Compound & Case & Theory & Remark & Result \\
\hline
bare monoclinic HfO2(-111) & C atom (bonded to 2 H, C and Zn, and to Hf of the surface) of intact adsorbed ZnEt2, coverage 0.76 per nm² & r2SCAN ΔSCF on r2SCAN+rVV10 geometries & not checked against measurements & core-level C 1s binding-energy shift (relative to C bonded to 2 H, C and Zn in gaseous ZnEt2) -0.79 eV; initial-state part of the C 1s shift (relative to C bonded to 2 H, C and Zn in gaseous ZnEt2) 0.49 eV; final-state (screening) part of the C 1s shift (relative to C bonded to 2 H, C and Zn in gaseous ZnEt2) -1.28 eV \\
near-interface C dangling bond backed by three Si, SiO$_2$ on the polar faces of 4H-SiC, model 3 & 1.0 Å into the 4H-SiC from interface 2, the C face, (000-1), of 4H-SiC against SiO2 & HSE06 & one site in one model; one charge is only metastable; this method failed its lab check & Fermi level above the 4H-SiC VBM at which charge states +1 and 0 have equal formation energy -0.13 eV; depth of the +1/0 charge transition level below the conduction band edge of 4H-SiC 3.26 eV; +1/0 trap level above the valence band edge of amorphous SiO$_2$ 2.52 eV; separation between the amorphous SiO$_2$ conduction-band edge and the +1/0 trap level, E$_C$ − E$_t$ 4.95 eV \\
the transition state of the gas-phase oxidative addition IrCl3 + SiH4 → IrH(SiH3)Cl3 & singlet path, step 1 of 2 & ωB97X-D3(BJ) & spin-contaminated & Si-H bond length (bond that breaks during the reaction) 1.48 angstrom; bond order (Mayer) of the Si–H bond broken on going from reactants to products 0.94; Ir–Si separation for the bond created by the reaction 3.52 angstrom; Mayer bond order for the iridium–silicon bond established in the course of the reaction 0.07; Ir–H separation for the bond created by the reaction 3.33 angstrom; Mayer bond order for the iridium–hydrogen bond established in the course of the reaction 0.00 \\
Mo(110)–amorphous Al$_2$O$_3$–Mo(110) junction with O added at an areal density of 6.2 nm⁻² & Al atom (bonded to 4 O at 1.80 to 1.96 Å and 2 Mo at 2.70 to 2.78 Å; 1.6 Å from the defect's centre; 2.4 Å into the amorphous Al2O3 from the electrode's outer plane) at an O vacancy (1.2 Å outside the electrode's outer plane) in a stack & PBEsol ΔSCF on r2SCAN geometries & atoms' shifts narrowly missed their lab check; one small model of the interface; the stack has a lower, rebuilt form; the frozen core made Al's shifts 12% off in test molecules & E$_B$(Al 2p, with defect) − E$_B$(Al 2p, same atom without defect) -0.61 eV; initial-state Al 2p binding energy shift relative to the same atom in the defect-free structure 0.05 eV; final-state component of the Al 2p CLS vs. the same atom in the defect-free cell -0.66 eV \\